With r2SCAN with semicore states, we obtain for a Zn atom (bonded to 5 O at 1.92 to 2.10 Å) in amorphous InGaZnO4 (cooled at 270 K/ps) (defect-free, quenched sample 5) (remark: such values missed their lab check; a learned potential made the glass) a C_Q(⁶⁷Zn) of 23.5 MHz.